DFT results

Q: What does TASK give for an N vacancy near the Si₃N₄/polar-Al₀.₂₅Ga₀.₇₅N interfaces (interface 1, a-Si₃N₄ on the metal face of Al₀.₂₅Ga₀.₇₅N(0001), 5.0 Å into the Si₃N₄, site coordinated by 3 Si) (remark: one site in one model; includes a wider rearrangement of the stack; the same calculation in HSE06 missed its lab check)?
A: The +1/0 trap level above the Al₀.₂₅Ga₀.₇₅N valence band edge is 2.25 eV and the 0/-1 trap level above the Al₀.₂₅Ga₀.₇₅N valence band edge is 3.17 eV.